With HSE06 on r2SCAN geometries, we obtain for a Ga atom (bonded to 4 O; 3.54 Å from the defect) at interstitial H (charge +1; as a hydroxyl; nearest metals Ga at 2.3 Å, In at 2.5 Å, Zn at 2.5 Å, In at 2.8 Å and In at 3.4 Å) in amorphous InGaZnO4 (remark: such values missed their lab check; a learned potential made the glass; includes a lasting rearrangement of the glass) a ⁷¹Ga C_Q of -14.2 MHz.
Calculations on the wet-chemical oxidation of the Si-H bond of edge SiH-H on an H-capped Si₁₀ cluster approximating a Si(100) surface, by H2O2 with added HCl, in water (+3 explicit H2O, [preassociated etchant] = 1 M, one-step oxidation) with LC-ωPBE-D3(BJ)/SMD//B3LYP-D4 (remark: this method missed its lab check; the change with temperature is unreliable) yield a log10 of the Eyring rate constant per bond (s⁻¹) at 80 °C and 1 M preassociated etchant of -12.4.
Calculations on the gas-phase dissociative electron attachment e⁻ + Sc(OH)(OiPr)2 → Sc(OH)(OiPr)⁻ + OiPr with r2SCAN-D4//ωB97X-D3(BJ) (remark: not checked against measurements) yield a thermochemical reaction threshold ΔE(0 K) of 4.30 eV.
Calculations on polar orthorhombic (Pca21) HfO2 with Y on 6.25% of the cation sites and P on 6.25% of the cation sites (stress-free, one quasi-random Hf28Y2P2O64 cell, single domain, axis 1 the long one and 3 along the polarization as counted from fluorite) with r2SCAN+rVV10 yield a piezoelectric tensor component e33 at fixed internal coordinates of 0.46 C/m2, an e33 − e33^(0), with e33^(0) the clamped-ion term of -2.32 C/m2 and a frozen-ion elastic constant C33 of 453 GPa.